DFT results

Sc2TaNbO8 (space group I-4) was studied in r²SCAN (remark: doubtful: the cell and its end members may not have kept one structure), where its enthalpy of mixing ΔH_mix from the I41/a end members ScTaO4 and ScNbO4 equals 0.190 meV/atom.